r2SCAN+rVV10 shifted to the HSE06 gap run on Cs2RbScBi2 (Ibam, #72) finished: index of refraction for a-polarized light (589 nm) = 3.75, refractive index at 589 nm for light polarized along b = 3.74, n_c(589 nm) = 3.21
r2SCAN+U+rVV10 run on Cu2AlCl6 (P-1) finished: mean atomic volume = 24.2 A^3/atom
r2SCAN+U run on BiCoRhO6 (P312, #149) finished: O NQCC (absolute value) = 5.59 MHz, highest nuclear quadrupole resonance frequency of oxygen = 1.57 MHz
r²SCAN run on RbLi2H3 (I4/mmm, #139) finished: mean atomic volume = 13.2 A^3/atom